formula, symmetry, case, theory, result
Cu2 Ge1 Pb1 Se4, "I-4, no. 82", under biaxial strain of -3% in the (001) plane, PET-OMAD-S (machine-learned potential), elastic strain energy 5.985 meV per atom; mean biaxial stress (tension positive) -1.352 GPa
Hf2Ti3NbN6, C2/m, "+2% biaxial strain in the (001) plane, other dimensions held", PET-MAD-S 1.6 (machine-learned potential), elastic strain energy 14.76 meV per atom; mean biaxial stress (tension positive) 10.67 GPa
CeMg2Si2-type BaPd2As2, -, -, GGA-PBE, heat of formation -0.8 eV/atom
Li2 Ti1, "P63/mmc, no. 194", -, SevenNet-0 (machine-learned potential), arithmetic mean of the Voigt and Reuss shear moduli 15.55 GPa; modulus of elasticity (Hill average) 43.40 GPa; elastic constant C11 88.77 GPa; elastic constant C12 59.47 GPa; elastic constant C13 58.32 GPa; elastic constant C33 90.41 GPa